{"formula": "Lu2O2ICl", "sg": "P4mm, tetragonal", "xc": "DFT-r2SCAN", "remark": "or more", "hole effective mass in the heaviest direction [mₑ]": 50}